First-principles data

Calculations on In3PAs2 (Imm2, No. 44) with GGA-PBEsol yield a θD^el of 253.8 K.